First-principles data

At the r²SCAN level, CuMg2GaSe4 (space group I-42m) shows a quadrupole coupling size (Mg) of 1.65 MHz, a highest NQR line (Mg) of 0.495 MHz, a field gradient Vzz (Ga) of 0.57 ×10²¹ V/m², a field gradient's asymmetry (Ga) of 0.00, a quadrupole coupling size (Ga) of 2.36 MHz and a highest NQR line (Ga) of 1.18 MHz.